Simulation summary

Crystal; Space group; experiment; Method; Bulk modulus B0 [GPa]
Al₃InSe₈Zn₂; C2; -; r²SCAN+rVV10; 45
In8Al8Se7S9; P-1; -; DFT-r2SCAN; 18
O₇V₃; Pbca; -; r²SCAN+U; 60
GdSnMoI7O24; P1; -; r²SCAN+rVV10; 32
InMg₂N₄V; I4̄2m; -; r²SCAN+rVV10; 148
Al₁₈AuBa₅Pt; P4/nmm; -; DFT-r2SCAN; 60
K₇Mo₃O₁₃; P1; -; r²SCAN+U; 23
Mo₆N₁₅Ti₁₀; Im3̄m; -; DFT-r2SCAN; 318
F₂Mg; P2/m; F2Mg (rutile, P42/mnm): bulk modulus = 100.99 GPa (single crystal, 298 K, adiabatic, Hill average from single-crystal constants, ultrasonic pulse); r²SCAN+rVV10; 54
PbTiTeO6; P312; -; DFT-r2SCAN; 105
Bi₄S₇Tl; P3̄m1; -; r²SCAN+rVV10; 37
AuTa₃; P4/nmm; -; DFT-r2SCAN; 206
ClInO; Pmmn; -; r²SCAN+rVV10; 38
FO₃₅Pb₁₂TcTi₁₁; Fmm2; -; DFT-r2SCAN; 77
O₁₀S₂SnSr₆Zr₂; P1̄; -; DFT-r2SCAN; 104
Co₂LiO₄ spinel; -; -; DFT-r2SCAN; 164
BaCuS₃Sc; Cmcm; -; DFT-r2SCAN; 65
Mg₄S₅Zn; I4/m; -; r²SCAN+rVV10; 85
AlNa₇O₁₂Si₃Zn; P1; -; DFT-r2SCAN; 74
Ce₈Cu₂O₂₀Pb; I4₁/a; -; DFT-r2SCAN; 157
HfO₃₂SiW₇Y₇; P1; -; r²SCAN+U; 146
LiYF4; Ia-3d; LiYF4 (I41/a): bulk modulus = 81 GPa; DFT-r2SCAN; 71
Al2SF4; P42/n; -; DFT-r2SCAN; 91
CoNbO₄; C2/m; -; DFT-r2SCAN; 195
Al₃C₈N₂Si₇; P4̄m2; -; DFT-r2SCAN; 215
NiO₃Sr; Pnma; -; r²SCAN+U; 96
Ge₂Hf₃O₁₂Si; C2/c; -; DFT-r2SCAN; 244
In₅NaS₄Se₄; F4̄3m; -; r²SCAN+rVV10; 61
SrCN2; Pnnm; -; DFT-r2SCAN; 60
BaSSbY; P4/nmm; -; r²SCAN+rVV10; 54
NaCa14B5N15; P4/m; -; DFT-r2SCAN; 85
NO₂SmTi; Pmc2₁; -; DFT-r2SCAN; 198